Simulation summary

| Formula | Space group | System | Method | Remark | Result |
|---|---|---|---|---|---|
| ScSb₂Se₂S₂Br | C2/m | under uniaxial strain of -1% in the [010] direction | r2SCAN+D3(BJ) | - | average volume per atom 25 Å3/atom |
| Cu₄Hg₂SiGeS₈ | Pm | - | PET-OMAD-S (machine-learned potential) | - | G_VRH 26.74 GPa; polycrystalline Young's modulus (Hill) 71.95 GPa; max. Γ phonon freq. (computed cell) 489.9 1/cm; E_mix (ref. Cu₂HgSiS₄ and Cu₂HgGeS₄, both Pmn21) 0.616 meV/atom; ν (Hill average) 0.345; polycrystalline longitudinal elastic wave velocity vl 4.534 km/s |
| antifluorite Ca₂Sn | - | - | r2SCAN | - | lowest Γ-point phonon frequency excluding acoustic modes (imaginary reported as negative) 148.2 1/cm; direction-averaged lattice contribution to the thermal conductivity at 300 K 6.214 W/(m·K); mean phonon thermal conductivity κph at 300 K, excluding phonon-isotope scattering 6.409 W/(m·K) |
| BeHf intermetallic | Cmcm | - | PBEsol | - | ΔEf -0.1 eV per atom |
| anti-ThCr2Si2-type Gd₂BiO₂ | - | +2% (001) biaxial strain | PBEsol | - | calculated band gap Eg 0.0 eV |
| CdBe₂S₂Se | Imm2 | - | PBEsol+U | doubtful | harmonic mean of the directional hole effective masses 0.735 mₑ |
| Ti₂NbPt intermetallic | Fm3̄m | - | HSE06 | - | lowest Γ-point phonon frequency excluding acoustic modes (imaginary reported as negative) 166.8 1/cm |
| ZnZr₃Ti₂ intermetallic | P4/mmm | - | r2SCAN | doubtful | electron-phonon resistivity at 300 K 136 μΩ·cm |
| InFeF6 | P-1 | - | PBEsol+U | - | magnetization M 0.0 μB/atom |
| Ag₂CdGeTe₄ | I4̄ | - | SevenNet-l3i5 (machine-learned potential) | - | incompressibility 34 GPa |
| cubic MnZrF6 | Fm-3m | -0.5% biaxial strain in the (001) plane | PBEsol | without LO-TO splitting | highest Γ-point phonon frequency 635 1/cm |
| hafnium ruthenium nitride (Hf₃RuN₄) | Cmmm | keeping the Hf₃TiN₄ lattice | HSE06 | - | calculated band gap Eg 0.0 eV |